compound	space group	case	method	average volume per atom [A^3/atom]
Y2Al5BN8	P3m1	at 9 GPa	PET-OMat-S (machine-learned potential)	11.2